DFT results

the gas-phase ion-pair formation e⁻ + SiMe3(nPr) → SiMe2(nPr)⁺ + CH3⁻ + e⁻; PBE0-D3(BJ)//ωB97X-D3(BJ) (remark: not checked against measurements); thermochemical threshold energy at 0 K 9.90 eV
gas-phase dissociative ionization e⁻ + PdCp → Pd + Cp⁺ + 2 e⁻; CCSD(T)//ωB97X-D3(BJ) (remark: not checked against measurements; a structure keeps a stray imaginary mode); thermochemical threshold energy at 0 K 10.38 eV
the gas-phase dissociative ionization e⁻ + RhCp(CO)(NMe3) → Rh(CO)(NMe3) + Cp⁺ + 2 e⁻; B2GP-PLYP-D3(BJ)//ωB97X-D3(BJ) (remark: not checked against measurements); thermochemical threshold energy at 0 K 11.38 eV
the gas-phase dissociative ionization e⁻ + InMe(NEtMe) → InMe⁺ + NEtMe + 2 e⁻; CCSD(T)//ωB97X-D3(BJ) (remark: not checked against measurements); thermochemical threshold energy at 0 K 8.51 eV
gas-phase dissociative ionization e⁻ + InMe(OAc) → In(OAc)⁺ + CH3 + 2 e⁻; PBE0-D3(BJ)//ωB97X-D3(BJ) (remark: not checked against measurements); thermochemical threshold energy at 0 K 9.43 eV
gas-phase dissociative electron attachment e⁻ + InEt2Cl → InEtCl + C2H5⁻; ωB97M-V//ωB97X-D3(BJ) (remark: not checked against measurements); thermochemical threshold energy at 0 K 2.66 eV
gas-phase dissociative ionization e⁻ + ZnH(NHtBu) → ZnH⁺ + NHtBu + 2 e⁻; PBE0-D3(BJ)//ωB97X-D3(BJ) (remark: not checked against measurements); thermochemical threshold energy at 0 K 11.13 eV
gas-phase dissociative electron attachment e⁻ + Mo(NtBu)2 → Mo(NtBu) + NtBu⁻; B2GP-PLYP-D3(BJ)//ωB97X-D3(BJ) (remark: not checked against measurements; a ground state's spin is unsure; spin-contaminated); thermochemical threshold energy at 0 K 4.87 eV
ionizing electron–HfF(NH2) collision in the gas phase that yields the HfF cation, a neutral NH2 fragment and 2 free electrons; r²SCAN-D4//ωB97X-D3(BJ) (remark: not checked against measurements; the spin-orbit correction may lower a closed shell slightly too much); thermochemical threshold energy at 0 K 11.39 eV
gas-phase dissociative ionization e⁻ + Ta(O)H(OiPr)2 → TaO(OiPr)2 + H⁺ + 2 e⁻; r²SCAN-D4//ωB97X-D3(BJ) (remark: not checked against measurements); thermochemical threshold energy at 0 K 17.02 eV
the gas-phase dissociative ionization e⁻ + SnCl2I2 → SnClI2 + Cl⁺ + 2 e⁻; PBE0-D3(BJ)//ωB97X-D3(BJ) (remark: not checked against measurements); thermochemical threshold energy at 0 K 16.34 eV
gas-phase ion-pair formation e⁻ + BH3(thf) → BH2(thf)⁺ + H⁻ + e⁻, thf: tetrahydrofuran; ωB97M-V//ωB97X-D3(BJ) (remark: not checked against measurements); thermochemical threshold energy at 0 K 8.18 eV
the gas-phase dissociative electron attachment e⁻ + FeOCl2 → FeOCl + Cl⁻; CCSD(T)//ωB97X-D3(BJ) (remark: not checked against measurements; some of this molecule's thresholds have a large triples correction; a ground state's spin is unsure); thermochemical threshold energy at 0 K -1.22 eV
the gas-phase ion-pair formation e⁻ + ZnCl2(NH3) → ZnCl(NH3)⁺ + Cl⁻ + e⁻; B2GP-PLYP-D3(BJ)//ωB97X-D3(BJ) (remark: not checked against measurements); thermochemical threshold energy at 0 K 7.17 eV
gas-phase dissociative electron attachment e⁻ + SiCl2(NHMe2) → SiCl(NHMe2)⁻ (as loosely held pieces) + Cl; CCSD(T)//ωB97X-D3(BJ) (remark: not checked against measurements); thermochemical threshold energy at 0 K 3.96 eV
HOCHCH2OH + H⁻ channel of DEA to gaseous HOCH2CH2OH, parent molecule: ethylene glycol; r²SCAN-D4//ωB97X-D3(BJ) (remark: not checked against measurements); thermochemical threshold energy at 0 K 3.06 eV
the gas-phase dissociative ionization e⁻ + InMe(dmp) → In(dmp)⁺ + CH3 + 2 e⁻, dmp: 3-dimethylaminopropyl; ωB97M-V//ωB97X-D3(BJ) (remark: not checked against measurements); thermochemical threshold energy at 0 K 7.64 eV
the gas-phase dissociative electron attachment e⁻ + ZrCpF2 → ZrF2 + Cp⁻; r²SCAN-D4//ωB97X-D3(BJ) (remark: not checked against measurements; a ground state's spin is unsure); thermochemical threshold energy at 0 K 2.78 eV
gas-phase dissociative attachment (e + Hf(OH)3 → OH + Hf(OH)2⁻); PBE0-D3(BJ)//ωB97X-D3(BJ) (remark: not checked against measurements); thermochemical threshold energy at 0 K 5.23 eV
dissociative attachment of a free electron to AsF2Br (gas phase, products AsFBr⁻ and F); B2GP-PLYP-D3(BJ)//ωB97X-D3(BJ) (remark: not checked against measurements; a ground state's spin is unsure); thermochemical threshold energy at 0 K 3.15 eV
gas-phase dissociative ionization e⁻ + InCl3(py) → InCl2(py)⁺ + Cl + 2 e⁻, py: pyridine; ωB97M-V//ωB97X-D3(BJ) (remark: not checked against measurements); thermochemical threshold energy at 0 K 10.49 eV
gas-phase DEA process e⁻ + Y(OH) → Y + OH⁻; r²SCAN-D4//ωB97X-D3(BJ) (remark: not checked against measurements; an atom's spin-orbit lowering may be too small); thermochemical threshold energy at 0 K 3.67 eV
gas-phase dissociative ionization e⁻ + TaF5(NCMe) → TaF5⁺ + MeCN + 2 e⁻, NCMe: acetonitrile; r²SCAN-D4//ωB97X-D3(BJ) (remark: not checked against measurements); thermochemical threshold energy at 0 K 14.29 eV
the gas-phase dissociative electron attachment e⁻ + MeOCH2CH2OMe → CH2OMe⁻ (rearranged) + CH2OMe, parent molecule: 1,2-dimethoxyethane; ωB97M-V//ωB97X-D3(BJ) (remark: not checked against measurements); thermochemical threshold energy at 0 K 1.69 eV